Computed values

Within r2SCAN, an O atom (bonded to 3 In and 1 Ga; 3.34 Å from the defect) at an O vacancy holding one H (charge +1; as H on metal; the missing O was bonded to 2 In and 1 Ga; nearest metals Ga at 1.9 Å, In at 2.3 Å, In at 2.6 Å, Zn at 2.8 Å and In at 3.1 Å) in amorphous InGaZnO4 (cooled at 270 K/ps) (remark: such values missed their lab check; a learned potential made the glass) is found to have a ¹⁷O C_Q of 1.88 MHz and an asymmetry parameter of the nuclear quadrupole interaction of 0.55.